Simulation summary

## Ta₄Re [I4/m, No. 87]
PBEsol results
volume: 17.0 Å³/atom